BN (F-43m), S on N's site next to Si on B's site by r²SCAN => ε(2+/1+) − E_v 3.54 eV, ε(1+/0) − E_v 4.15 eV
monoclinic BiMnO3 (#15), (111) facet, terminated by O (out of BiO) over a half layer of O, Bi (out of BiO) and Bi by r²SCAN => scalar surface stress ½ Tr f (positive if tensile) 1.7 N/m
(InxRh1−x)2O3 (x = 0.25) (#167), disordered solid solution by HSE => calculated band-gap energy 2.65 eV
hexagonal Laves phase HfFe2, (10-10) facet, terminated by Hf2Fe over 2 Fe by r²SCAN => vertical relaxation of surface hafnium (negative towards the centre of the slab) -0.04 angstrom, vertical relaxation of surface iron (negative towards the centre of the slab) -0.02 angstrom
CaAg2IrF8 (P2/m), (010) surface, ending in half a plane of CaF2 over Ag by r²SCAN => γ_surf 0.47 J m⁻²
Ba3SrS4 (#123), (001) facet, terminated by BaS over BaS and BaS, from the bulk band edges by r2SCAN+rVV10 => ionization potential 4.54 eV
Li2(BH4)(NH2) (#148), (02-21) facet, terminated by H over 2 H by r²SCAN => vertical relaxation of surface hydrogen (negative towards the centre of the slab) 0.04 angstrom
TaPtAl (F-43m), (110) surface, ending in TaPtAl over TaPtAl, from the bulk band edges by HSE => ionization potential 5.04 eV
SiC (#186), P_C, site 2a at 0 0 0.3 by r2SCAN with HSE06 band edges (remark: further charges may be stable) => ε(1+/0) − E_v 2.80 eV, E_c − ε(1+/0) 0.07 eV [experiment: SiC (4H, P63mc): defect level below the conduction band 93 meV, or 0.093 eV (for P, donor, deeper of two levels); SiC (6H, P63mc): defect level below the conduction band 110 meV (for P, donor, cubic site)]
RbNaZn2P2 (#164), P_i, in the growth that favours it most by r2SCAN with HSE06 band edges (remark: further charges may be stable) => defect formation energy at the valence band maximum (q = +1) 2.00 eV, defect formation energy at the valence band maximum (q = 0) 1.85 eV, defect formation energy at the valence band maximum (q = -1) 2.19 eV, defect formation energy at the valence band maximum (q = -2) 4.29 eV, defect formation energy at the valence band maximum (q = -3) 6.33 eV
monoclinic As2Se3 (#14), Ni_i, in the growth that favours it most by r2SCAN+rVV10 with HSE06 band edges (remark: further charges may be stable) => defect formation energy E^f for a mid-gap Fermi level 0.99 eV
brannerite-type MgV2O6, Va_V, in the growth that favours it most by r2SCAN with HSE06 band edges => defect formation energy E^f for a mid-gap Fermi level 5.59 eV
InSiTe3 (#162), Sb_Te by r2SCAN+rVV10 with HSE06 band edges => no. of unpaired electrons for defect charge +1 0.00, no. of unpaired electrons for defect charge 0 1, no. of unpaired electrons for defect charge -1 0.00
orthorhombic-I HfO2, Va_Hf, in the growth that favours it most by r2SCAN with HSE06 band edges => defect formation energy at the valence band maximum (q = +4) 4.43 eV, defect formation energy at the valence band maximum (q = +3) 4.18 eV, defect formation energy at the valence band maximum (q = +2) 5.16 eV, defect formation energy at the valence band maximum (q = +1) 6.13 eV, defect formation energy at the valence band maximum (q = 0) 7.21 eV, defect formation energy at the valence band maximum (q = -1) 8.62 eV
Zn8TeSe7 (#216), Se_i by r2SCAN with HSE06 band edges => zero-phonon line for electron capture in charge state +1 1.86 eV, relaxation energy for electron capture in charge state +1 0.26 eV, average phonon energy for electron capture in charge state +1 22 meV, lower bound on the Huang–Rhys factor S for electron capture in charge state +1 12.2, classical barrier for electron capture by multiphonon emission at a center of charge +1 2.41 eV, PL peak position for radiative electron capture by the +1 charge state 1.59 eV
Ag2HgSiS4 (Pmn21), (110) surface, ending in Hg over S by r²SCAN => vertical relaxation of surface mercury (negative towards the centre of the slab) -0.61 angstrom
Zn2BeO3 (#44), vanadium substitutional on Zn by r2SCAN with HSE06 band edges (remark: further charges may be stable) => photoluminescence linewidth at room temperature for recombination of a conduction-band electron with the defect in charge state +2 0.69 eV
(NH4)2VOF4 (#33), (110) facet, terminated by H (out of NH2O) over NHO (out of NH2O) and HF by r2SCAN+U+rVV10 => occupied surface-state energy relative to the VBM 0.58 eV, depth of empty surface states below the conduction band minimum 0.20 eV, scalar surface stress ½ Tr f (positive if tensile) 0.1 N/m
CaYCuSe3 (#63), (001) facet, terminated by a half layer of CaCuSe over Se by r²SCAN => occupied surface-state energy relative to the VBM 0.50 eV, scalar surface stress ½ Tr f (positive if tensile) -0.2 N/m
Dy4B4O11F2 (C2/c), (100) surface, ending in O over Dy and, on the other side, ending in O over B2O by r²SCAN => average surface energy 1.20 J m⁻², occupied surface-state energy relative to the VBM 0.65 eV, depth of empty surface states below the conduction band minimum 0.99 eV, average tensile surface stress (τ_11 + τ_22)/2 0.5 N/m
orthorhombic perovskite BaZrS3, vanadium substitutional on Zr by HSE => ε(1+/0) − E_v 0.43 eV, E_c − ε(1+/0) 1.38 eV, ε(0/1-) − E_v 0.64 eV, E_c − ε(0/1-) 1.17 eV, ε(1-/2-) − E_v 1.50 eV, E_c − ε(1-/2-) 0.31 eV
K2NiF4-type Sr2MnO4, (110) facet, terminated by a half layer of O over Sr2MnO2, from the bulk band edges by r2SCAN+U => ionization potential 5.84 eV
Ag2HgGeTe4 (I-4), (110) surface, ending in AgGeTe2 over Te, from the bulk band edges by HSE => ionization potential 5.01 eV
SnS2O6F2 (#14), (001) facet, terminated by O over O, S, F, O, F and Sn, from the bulk band edges by r2SCAN+rVV10 => ionization potential 8.96 eV